Computed values

compound & space group & theory & Voigt–Reuss–Hill shear modulus [GPa] & VRH Young's modulus [GPa] & Poisson's ratio ν$_H$ in the Hill approximation & v$_L$ (polycrystal) [km s⁻¹] & v$_t$ (polycrystal) [km s⁻¹] & Debye temperature derived from elastic moduli [K] \\
\hline
CaZnO2 & Pnma & rigid-ion Morse (force field) & 65.52 & 167.1 & 0.275 & 6.554 & 3.650 & 534.5 \\